First-principles data

Within PBEsol, Fe1 Ni1 Si1 in P6₃/mmc is found to have a magnetic moment of 0.5 μB/atom. Within PBEsol, Mn₄N (tetramanganese nitride) in Pm3̄m (-0.8% uniaxial strain parallel to [111]) (remark: doubtful) is found to have a magnetic moment of 0.3 μB/atom. Measurements on unstrained Mn4N (Pm-3m) find a saturation moment per atom of 0.192 μB (0 K). Al1 Mn1 Pt2 in Cmmm ((010) plane strained biaxially by +1%) was studied in r2SCAN (remark: not the ground state), where its magnetic moment equals 1.1 μB/atom. Co1 Hf1 Ru1 Zr1 in F4̄3m was studied in WC, where its magnetic moment equals 0.2 μB/atom. La2CoPtO6 in P21/c (spins alternating (001) planes) was studied in HSE06, where its magnetic moment equals 0.0 μB/atom. Within PBEsol, Al4 Cr1 Fe5 in P4/mmm (+2.25% uniaxial strain parallel to [001]) (remark: doubtful) is found to have a magnetic moment of 0.1 μB/atom. Hf5TaVC3 in P3m1 was studied in r2SCAN, where its magnetic moment equals 0.2 μB/atom. Zr2MnIn in P4/mmm (at 7.5 GPa) was studied in HSE06, where its magnetic moment equals 0.6 μB/atom. Within BLYP, Cu3 Ti2 in P4/nmm ((001) plane strained biaxially by +3.6%) is found to have a magnetic moment of 0.1 μB/atom. F6 Mn2 Pb1 in P3̄1m (opposite spins on successive (0001) layers) was studied in r2SCAN, where its magnetic moment equals 0.0 μB/atom. Within mBEEF, Ti2Fe2RhPdAl2 in P-4m2 is found to have a magnetic moment of 0.1 μB/atom. Within TASK, Fe7 Sn1 in I4/mmm is found to have a magnetic moment of 2.4 μB/atom. An atomically thin sheet of Br2 Co1 Cr1 S2 (uniaxial Δa/a_0 = +2%, with a the shortest lattice vector) was studied in LDA, where its magnetic moment equals 0.5 μB/atom. FeCu12In3 in P4/mmm (+1.5% uniaxial strain along [100]) was studied in HSE06 (remark: doubtful: the run may have ended in a false, metastable or unconverged electronic or spin state), where its magnetic moment equals 0.2 μB/atom. Within PBEsol+SOC, Co1 Pd2 Sn1 in F4̄3m is found to have a magnetic moment of 0.3 μB/atom. MnS₂ (manganese disulfide) in P6₃mc ((0001) plane strained biaxially by -3.6%) was studied in rev-vdW-DF2, where its magnetic moment equals 0.9 μB/atom.